{"formula": "SiH3N(CH3)2* dissociation to SiH2N(CH3)2* and H* on C6H6-precovered (1.7 nm⁻²), Si-terminated C54-TiSi2(111)", "case": "A = 1.82 nm²", "xc": "harmonic transition-state theory on RPBE//rev-vdW-DF2", "remark": "may be too fast, as any rise to the separated fragments isn't counted", "log10(k_1/s⁻¹), forward step, T = 200 °C": 12.7, "log10(k_1/s⁻¹), forward step, T = 300 °C": 12.8, "log10(k_1/s⁻¹), forward step, T = 400 °C": 12.8}
{"formula": "titanium carbide", "sg": "Fm-3m, #225", "case": "interstitial argon (Ar_i), a further low-energy defect structure, host C dislodged to an off-lattice position by Ar taking its site, 6 Ti and 12 C around the Ar atom, which lies 0.04 Å from the closest ideal C site", "xc": "r²SCAN", "remark": "not checked against measurements; the lowest interstitial has a host atom off its site, which may take a high barrier to reach", "E − E_ref (no ZPE, ref. = most stable site in r2SCAN, with Ar adjacent to 6 Ti + 4 C and host C moved off-lattice) [eV]": 0.10}
{"formula": "AlTa2C", "sg": "P63/mmc, #194", "case": "niobium at the aluminum position (Nb_Al)", "xc": "r²SCAN", "remark": "not checked against measurements", "solution energy of Nb relative to bulk Nb and bulk Al [eV]": 0.83}
{"formula": "an extra Sb atom in amorphous La2O3", "case": "charge +1, Fermi level at mid-gap, mean over cells' lowest sites", "xc": "DD-PBE0 on r2SCAN geometries", "remark": "not checked against measurements; a learned potential made the glass; the glass settled further in some cells; this method may prefer other sites", "solution energy relative to a free Sb atom [eV]": -2.39}